First-principles data

1. Pt6RhSb in P4/mmm, no. 123: r2SCAN meta-GGA main component Vzz of the EFG tensor at Rh 0.37 ×10²¹ V/m², ηQ(Rh) 0.00, main component Vzz of the EFG tensor at Sb -1.30 ×10²¹ V/m², ηQ(Sb) 0.00, magnitude of e²qQ/h at the Sb site 17.0 MHz, highest NQR transition frequency for Sb 5.11 MHz
2. SbP2 in C2/m: r2SCAN+rVV10 main component Vzz of the EFG tensor at Sb -14.8 ×10²¹ V/m², ηQ(Sb) 0.34, magnitude of e²qQ/h at the Sb site 194 MHz, highest NQR transition frequency for Sb 56.9 MHz
3. BaCaCu2P2 in P-3m1, no. 164: r2SCAN meta-GGA main component Vzz of the EFG tensor at Ba -11.7 ×10²¹ V/m², ηQ(Ba) 0.00, magnitude of e²qQ/h at the Ba site 67.0 MHz, highest NQR transition frequency for Ba 33.5 MHz, main component Vzz of the EFG tensor at Ca -0.45 ×10²¹ V/m², ηQ(Ca) 0.00
4. C2GaLiO6 in R-3, no. 148: r2SCAN meta-GGA main component Vzz of the EFG tensor at Li -0.079 ×10²¹ V/m², ηQ(Li) 0.00, magnitude of e²qQ/h at the Li site 0.076 MHz, highest NQR transition frequency for Li 0.038 MHz, main component Vzz of the EFG tensor at Ga -0.40 ×10²¹ V/m², ηQ(Ga) 0.00
5. CoSe6Ti3 in R-3, no. 148: r2SCAN meta-GGA main component Vzz of the EFG tensor at Co 1.70 ×10²¹ V/m², ηQ(Co) 0.17, magnitude of e²qQ/h at the Co site 17.3 MHz, highest NQR transition frequency for Co 3.70 MHz, main component Vzz of the EFG tensor at Se 5.62 ×10²¹ V/m², ηQ(Se) 0.05
6. AlGaRh in I4mm, no. 107: r2SCAN meta-GGA main component Vzz of the EFG tensor at Rh -4.42 ×10²¹ V/m², ηQ(Rh) 0.00, main component Vzz of the EFG tensor at Ga -4.75 ×10²¹ V/m², ηQ(Ga) 0.00, magnitude of e²qQ/h at the Ga site 19.6 MHz, highest NQR transition frequency for Ga 9.82 MHz
7. Ag6AuZn2 in C2/m, no. 12: r2SCAN meta-GGA main component Vzz of the EFG tensor at Zn 2.15 ×10²¹ V/m², ηQ(Zn) 0.34, magnitude of e²qQ/h at the Zn site 6.34 MHz, highest NQR transition frequency for Zn 1.86 MHz
8. Ru2Ti3Zn in P4/mmm, no. 123: r2SCAN meta-GGA main component Vzz of the EFG tensor at Ru -0.20 ×10²¹ V/m², ηQ(Ru) 0.00, magnitude of e²qQ/h at the Ru site 2.24 MHz, highest NQR transition frequency for Ru 0.673 MHz, main component Vzz of the EFG tensor at Zn 1.55 ×10²¹ V/m², ηQ(Zn) 0.00
9. AgRbSnTe3 in P2_1/m, no. 11: r2SCAN+rVV10 main component Vzz of the EFG tensor at Sn -5.62 ×10²¹ V/m², ηQ(Sn) 0.02
10. AlFeMnSi in Pmmm, no. 47: r2SCAN meta-GGA main component Vzz of the EFG tensor at Al -1.85 ×10²¹ V/m², ηQ(Al) 0.00, magnitude of e²qQ/h at the Al site 6.55 MHz, highest NQR transition frequency for Al 1.97 MHz, main component Vzz of the EFG tensor at Si 1.32 ×10²¹ V/m², ηQ(Si) 0.37
11. Ag2BrCl2Cs in P2_1/m, no. 11: r2SCAN+rVV10 main component Vzz of the EFG tensor at Br 14.3 ×10²¹ V/m², ηQ(Br) 0.51, magnitude of e²qQ/h at the Br site 106 MHz, highest NQR transition frequency for Br 55.5 MHz
12. CaIn3Zn in I4mm, no. 107: r2SCAN meta-GGA main component Vzz of the EFG tensor at Ca 0.96 ×10²¹ V/m², ηQ(Ca) 0.00, magnitude of e²qQ/h at the Ca site 0.943 MHz, highest NQR transition frequency for Ca 0.202 MHz, main component Vzz of the EFG tensor at Zn -2.33 ×10²¹ V/m², ηQ(Zn) 0.00
13. C12H14N6O in Cc, no. 9: r2SCAN+rVV10 main component Vzz of the EFG tensor at O 18.8 ×10²¹ V/m², ηQ(O) 1, magnitude of e²qQ/h at the O site 11.6 MHz, highest NQR transition frequency for O 3.07 MHz
14. O3SrTc in Imma, no. 74: r2SCAN meta-GGA main component Vzz of the EFG tensor at Sr -2.52 ×10²¹ V/m², ηQ(Sr) 0.52, magnitude of e²qQ/h at the Sr site 18.6 MHz, highest NQR transition frequency for Sr 3.03 MHz, main component Vzz of the EFG tensor at Tc 0.54 ×10²¹ V/m², ηQ(Tc) 0.25
15. Cs2CuRb3Sb2 in R-3m, no. 166: r2SCAN+rVV10 main component Vzz of the EFG tensor at Cs 6.93 ×10²¹ V/m², ηQ(Cs) 0.00, magnitude of e²qQ/h at the Cs site 0.575 MHz, highest NQR transition frequency for Cs 0.123 MHz, main component Vzz of the EFG tensor at Cu -8.93 ×10²¹ V/m², ηQ(Cu) 0.00
16. Zr5AgSb3 in P63/mcm: r2SCAN meta-GGA main component Vzz of the EFG tensor at Ag -1.92 ×10²¹ V/m², ηQ(Ag) 0.00, main component Vzz of the EFG tensor at Sb 3.12 ×10²¹ V/m², ηQ(Sb) 0.27, magnitude of e²qQ/h at the Sb site 41.0 MHz, highest NQR transition frequency for Sb 12.1 MHz